ZB gallium arsenide, substitutional rhenium on the gallium site (Re$_\text{Ga}$), global-minimum configuration found for each charge state; DFT-HSE06; isotropic elastic dipole in charge state 0 (positive for lattice expansion): -0.6 eV
amorphous In-Ga-Zn-O (In:Ga:Zn = 3:2:1), O atom (bonded to 2 In and 1 Ga; 2.81 Å from the defect) at an O vacancy holding one H (charge -1; as H on metal; the missing O was bonded to 1 In and 2 Ga; nearest metals Ga at 1.8 Å, In at 2.4 Å, Ga at 2.8 Å, In at 3.4 Å and Ga at 3.5 Å); DFT-r2SCAN (remark: not checked against measurements; a learned potential made the glass; it may ionize in a larger cell; metals trap two of the electrons, and in HSE06 such forms are almost never as stable as charge +1; without the cell's charged background, about 0.2 eV higher per unit of positive charge; with the core hole its sign may differ); initial-state ΔBE(O 1s) vs. the O mean in the defect-free film: -0.19 eV; O 1s binding energy shift without final-state effects, relative to the same atom in the absence of the defect: -0.04 eV
monoclinic ZrO$_{2}$($\bar{1}$11) bearing 4.5 bridging OH per nm² (hydroxylated), reaction O-H* + Zr(MeCp)2Me(OMe) → O-Zr(MeCp)2(OMe)* + CH4 (first ligand exchange), calculated in a cell of 1.33 square nanometers; r2SCAN+rVV10; q$_{Hirshfeld}$(reacting Zr) at the TS: 0.94 e; q$_{Hirshfeld}$(reacting C) at the TS: -0.24 e; highest occupied orbital energy E$_{HOMO}$ of the reacted slab (vacuum level at zero, any gaseous product desorbed): -5.22 eV; vacuum-referenced LUMO level of the slab after the step and desorption of any gaseous product: -1.68 eV; change in outward dipole moment per cell from the pre-reaction to the post-reaction surface (any gaseous product removed): 0.51 e Å
gaseous Si(NEtMe)(OMe)3, name: (ethylmethylamino)trimethoxysilane; G0W0@ωB97X-D3(BJ)//ωB97X-D3(BJ) (remark: not checked against measurements); negative of the energy of occupied level 26 relative to vacuum, counted from the highest, degenerate levels grouped: 31.6 eV
Cu(acac)2 adsorbed on Al-terminated θ-CuAl2(001) precovered with 5.5 C2H5 per nm², 1.83 nm² cell, acac: acetylacetonate; r2SCAN+rVV10//rev-vdW-DF2 (remark: the same calculation in rev-vdW-DF2 missed its lab check on clean surfaces; the surface itself rearranges; the layer rearranges into a higher form than its reference, and a lower one may exist; an adsorbed state may be short-lived; it may split as it lands); adsorption energy E$_{ads}$ (negative = bound): -1.21 eV
O vacancy near the interface of HfO2/SiO2 on Si(001) (model 2), 2.8 Å inside a-SiO$_{2}$, from interface 3, the second interface of SiO$_{2}$ with HfO$_{2}$, at a 2-fold Si-coordinated site; TASK (remark: one site in one model; the carrier is trapped on other atoms nearby; its rebonding leaves an atom further out short of a bond; the defect moves or rebonds away from this site; not converged with the cell's size; the same calculation in HSE06 missed its lab check); defect effective U parameter centered on charge state +1: -3.07 eV
bilayer of GaSe-type GaInS2 (S-Ga-In-S from the bottom) on PtSe2 in AbC AccA stacking, site order bottom to top, uppercase = anion, coherently strained layers; optB86b-vdW (remark: not checked against measurements; sensitive to the choice of valence shells); interlayer distance between facing atomic planes: 2.996 Å
amorphous In-Ga-Zn oxide (In:Ga:Zn = 1:2:1), O atom (bonded to 1 In, 2 Ga and 1 Zn; 3.56 Å from the defect) at interstitial H (charge +1; as a hydroxyl; nearest metals Ga at 2.4 Å, Ga at 2.5 Å, In at 2.6 Å, Ga at 2.7 Å and In at 3.0 Å); DFT-r2SCAN (remark: not checked against measurements; a learned potential made the glass; without the cell's charged background, about 0.2 eV higher per unit of positive charge; with the core hole its sign may differ); initial-state ΔBE(O 1s) vs. the O mean in the defect-free film: 0.30 eV; O 1s binding energy shift without final-state effects, relative to the same atom in the absence of the defect: 0.21 eV
transfer of the cyclo[C(CHCH$_{3}$)CHCHCHCH] ligand from Rh(cyclo[C(CHCH$_{3}$)CHCHCHCH])(chd)* to the Rh(111) surface, leaving Rh(chd)*, chd: 1,3-cyclohexadiene; harmonic transition-state theory on RPBE//rev-vdW-DF2; log10 of the reverse reaction rate per site in s⁻¹ at unit coverages and 300 °C: -1.9
α-cristobalite SiO2(101) with 4.9 NH2 per nm², etch step (*O)2SiF2 + HF(g) + HF(g) → (*O)SiF3 + *OH + HF(g) (HF breaking the Si-O back bond, with a second HF as the proton's relay; once the site has reacted with 1 HF), 1.63 nm² cell; r2SCAN+rVV10 (remark: the surface is metastable, as it has a lower form); zero-point energy correction to the barrier relative to the adsorbed reactant: -0.04 eV; vibrational zero-point correction to the saddle-point energy relative to the infinitely separated reactants: 0.09 eV; change in zero-point energy on co-adsorption of the two molecules before they react: 0.13 eV; ZPE contribution to the overall reaction energy (reactants and products both separated): 0.11 eV
amorphous ternary oxide containing indium and gallium in a mole ratio of 1 to 5, Ga atom (bonded to 4 O at 1.84 to 1.87 Å), pristine, quenched model 6; r2SCAN with semicore states (remark: such values missed their lab check; a learned potential made the glass); ⁷¹Ga quadrupolar coupling constant C_Q: -18.8 MHz
an extra Ag atom in amorphous LaAlO3, charge +1, mean over cells; DD-PBE0 on r2SCAN geometries (remark: not checked against measurements; a learned potential made the glass); diffusion barrier for 10 Å of travel starting at the global-minimum site: 2.01 eV
SiCl4 adsorbed on Si-terminated tetragonal MoSi2(112) precovered with 19.4 Mo per nm², 1.24 nm² cell; r2SCAN+rVV10//rev-vdW-DF2 (remark: the same calculation in rev-vdW-DF2 missed its lab check on clean surfaces; an adsorbed state may be short-lived; it may split as it lands); adsorption energy E$_{ads}$ (negative = bound): -1.15 eV
N vacancy close to the Si(001)/Si$_{2}$N$_{2}$O interface, at a depth of 1.4 Å in amorphous Si$_{2}$N$_{2}$O from interface 1, 3-fold coordinated by Si; HISS (remark: one site in one model; includes a wider rearrangement of the stack; the same calculation in HSE06 missed its lab check); defect effective U parameter centered on charge state 0: -0.74 eV
h-BN (P63/mmc), O on N's site, net spin 0 μB at charge +1 and 1 μB at charge 0; DD-r2SCAN (remark: such values missed their lab check); PL band width W(0 K) for hole capture by the 0 state: 0.80 eV
rutile TiO2 (P42/mnm), Ir on Ti's site, charge +2, spin 3/2, about D2h symmetry, nucleus: Ti with 6 O at 1.93 to 2.06 Å, 3.63 Å from the atom with the most spin, mean of 4 alike; r2SCAN on HSE06 geometries (remark: not checked against measurements); e²qQ/h of ⁴⁷Ti: -21.5 MHz